Calculated properties

delafossite CuAlO2 (R-3m, rhombohedral) by PBE0 → calculated band gap 4.2 eV